First-principles data

Task: estimate the PET-OMAD-S (machine-learned potential) result for ScGaAlN3 in P-3m1.
Answer: lowest optical phonon at the zone centre (negative if imaginary) 96.21 cm⁻¹, mean lattice thermal conductivity at 300 K 8.062 W/(m K), lattice thermal conductivity across the c axis at 300 K 8.568 W/(m K), lattice thermal conductivity along the c axis at 300 K 7.051 W/(m K) and mean lattice thermal conductivity at 300 K with a single isotope of each element 8.085 W/(m K)

Q: What does MACE-MPA-0 (machine-learned potential) give for AgIn₃P₂Se₂ in #115?
A: The lowest optical phonon at the zone centre (negative if imaginary) is 29.73 cm⁻¹.

Q: What does PBEsol give for Ca₂CdTe₃ in #164?
A: The lowest optical phonon at the zone centre (negative if imaginary) is 56.26 cm⁻¹, the mean electronic relative permittivity is 8.604 and the long-wavelength refractive index (mean over directions) is 2.933.

Q: What does r²SCAN give for InOSn₃ in #221 (+2% biaxial strain in the (001) plane, other dimensions held)?
A: The lowest optical phonon at the zone centre (negative if imaginary) is -229.5 cm⁻¹.

Q: What does HSEsol give for Nb2Ti3Mn in R-3m?
A: The lowest optical phonon at the zone centre (negative if imaginary) is 139.5 cm⁻¹.

Q: What does HISS give for GeRu in #191 (on the lattice of FeGe)?
A: The lowest optical phonon at the zone centre (negative if imaginary) is -28.07 cm⁻¹.

Q: What does PBEsol give for Al₃CoSc₃Si₂ in #189?
A: The lowest optical phonon at the zone centre (negative if imaginary) is 188.1 cm⁻¹, the resistivity from phonons at 300 K (in the basal plane) is 29.91 μΩ cm, the resistivity from phonons at 300 K (along c) is 30.20 μΩ cm, the electron-phonon coupling constant λ is 0.209 and the electrons' mean free path at 300 K is 9.599 nm.

Q: What does r²SCAN give for B₄NP₂Sb in #156?
A: The lowest optical phonon at the zone centre (negative if imaginary) is -87.54 cm⁻¹.

Task: estimate the PBEsol result for Ag₂S₂SnTe in #44.
Answer: lowest optical phonon at the zone centre (negative if imaginary) 30.88 cm⁻¹

Task: estimate the r²SCAN result for Ca4LaB3O10 in Cm (at 5 GPa).
Answer: lowest optical phonon at the zone centre (negative if imaginary) 28.10 cm⁻¹, mean electronic relative permittivity 3.093 and long-wavelength refractive index (mean over directions) 1.759

Q: What does PBEsol give for Au3In in Pmmn (-3% uniaxial strain along [001])?
A: The lowest optical phonon at the zone centre (negative if imaginary) is 51.86 cm⁻¹.

Task: estimate the r²SCAN result for C₂Hf₃N in #164.
Answer: lowest optical phonon at the zone centre (negative if imaginary) 100.4 cm⁻¹

Q: What does PET-MAD-S 1.6 (machine-learned potential) give for Ag₄In₂La in #139?
A: The lowest optical phonon at the zone centre (negative if imaginary) is 47.18 cm⁻¹.

Q: What does PBEsol give for Hf2Pt2TlSb in I-42d?
A: The lowest optical phonon at the zone centre (negative if imaginary) is 77.17 cm⁻¹.

Task: estimate the HSE06 result for Ca₆S₆Se₂Zr in #225.
Answer: lowest optical phonon at the zone centre (negative if imaginary) 97.00 cm⁻¹

Q: What does r²SCAN give for O₆V₂Zn in #38?
A: The lowest optical phonon at the zone centre (negative if imaginary) is 46.93 cm⁻¹.

Q: What does HSE06 give for CuNbNiRu in #47?
A: The lowest optical phonon at the zone centre (negative if imaginary) is 153.1 cm⁻¹.

Task: estimate the BLYP result for SrAg2Se2 in R-3m.
Answer: lowest optical phonon at the zone centre (negative if imaginary) 64.97 cm⁻¹

Q: What does r²SCAN give for ordered Ga₀.₇₅Al₀.₂₅P₀.₅As₀.₅ in #160 (+3% biaxial strain in the (11-20) plane)?
A: The lowest optical phonon at the zone centre (negative if imaginary) is 59.14 cm⁻¹.

Task: estimate the PET-OMAD-S (machine-learned potential) result for ordered In₀.₅Al₁.₅Ru in #123 (remark: doubtful: it relaxed to a cell whose proportions differ from the given one's by over 8%).
Answer: lowest optical phonon at the zone centre (negative if imaginary) 59.48 cm⁻¹

Task: estimate the MACE-MPA-0 (machine-learned potential) result for AlCuNi₂ in #47.
Answer: lowest optical phonon at the zone centre (negative if imaginary) 154.7 cm⁻¹

Q: What does PBEsol give for ordered Cd₂Sn₀.₅Ge₀.₅O₄ in #12?
A: The lowest optical phonon at the zone centre (negative if imaginary) is 60.03 cm⁻¹.

Task: estimate the r²SCAN result for Ga3AlNP3 in Pmm2.
Answer: lowest optical phonon at the zone centre (negative if imaginary) 89.39 cm⁻¹

Task: estimate the LDA result for SnZnSe2 in R3m.
Answer: lowest optical phonon at the zone centre (negative if imaginary) 37.71 cm⁻¹